initially clean amorphous InGaZnO4 with 1.7 O atoms per nm² each replaced by 2 Br, 1.16 nm² surface cell | r²SCAN+rVV10 (remark: from a provisional projection; one patch of a glass that a learned potential made) | avg. ICOHP (Ga–O back bonds, intact), before modification, surface Ga binding 1 added Br: -5.45 eV | ⟨ICOHP⟩ of intact Ga–O backbonds, after modification, surface Ga with 1 added Br: -5.74 eV
hydroxylated monoclinic HfO2 (001) surface with 7.6 bridging OH/nm², after uptake of 7.6 HF/nm², 1.05 nm² surface cell | r²SCAN+rVV10 (remark: a rebuilt layer, which a real surface needn't reach; from a provisional projection) | avg. ICOHP (Hf–O back bonds, intact), before modification, surface Hf binding 1 added F: -4.55 eV | ⟨ICOHP⟩ of intact Hf–O backbonds, after modification, surface Hf with 1 added F: -4.20 eV
initially clean anatase TiO2(101) after substitution of 2.6 O atoms per nm², each by 2 Br, 1.16 nm² surface cell | r²SCAN+rVV10 (remark: from a provisional projection) | avg. ICOHP (Ti–O back bonds, intact), before modification, surface Ti binding 1 added Br: -4.33 eV | ⟨ICOHP⟩ of intact Ti–O backbonds, after modification, surface Ti with 1 added Br: -4.38 eV
silanol-terminated α-cristobalite SiO2(101) (4.9 single silanols/nm²) with 1.2 OH/nm² replaced by Cl, 1.63 nm² surface cell | r²SCAN+rVV10 (remark: from a provisional projection) | avg. ICOHP (Si–O back bonds, intact), before modification, surface Si binding 1 added Cl: -8.98 eV | ⟨ICOHP⟩ of intact Si–O backbonds, after modification, surface Si with 1 added Cl: -8.89 eV
a rearranged form of bare β-Ga2O3(010), after replacing 2.9 O per nm² by S, 1.37 nm² cell | r²SCAN+rVV10 (remark: from a provisional projection) | avg. ICOHP (Ga–O back bonds, intact), before modification, surface Ga binding 1 added S: -4.02 eV | ⟨ICOHP⟩ of intact Ga–O backbonds, after modification, surface Ga with 1 added S: -4.08 eV